Calculations on the conversion of surface-bound H2O to surface-bound OH and one H adatom on Ir(111) with acac preadsorbed at an areal density of 3.1 nm⁻² (1.61 nm² cell, acac: acetylacetonate) with optB88-vdW//rev-vdW-DF2 (remark: the same calculation in rev-vdW-DF2 missed its lab check on clean surfaces' barriers; the layer rearranges into a lower form than its reference; the layer has a lower arrangement that the search missed; the barrier may be too high, as the path starts above the reactants' lowest state; counts from the reactant's rearranged layer; the top may be too high, as its layer is in a higher form than the reactant's; the search may have missed a lower arrangement of the layer) yield a reaction barrier measured from the adsorbed reactant of 0.96 eV. With hybrid DFT (HSE06), we obtain for interstitial H near the interface of SiO2 on the polar faces of Al0.25Ga0.75N (1.5 Å into the amorphous SiO2 from interface 1, the metal face, (0001), of Al0.25Ga0.75N against SiO2, bonded to 1 O at charge +1, bonded to 1 Ga at charge -1) (remark: one site in one model; a metastable level; the H stays a proton, with its electrons on the stack's own atoms; this method missed its lab check; includes rebonding) a ΔQ = (Σ m_i ΔR_i²)^½ between charge states 0 and -1 of 4.0 amu^½ Å.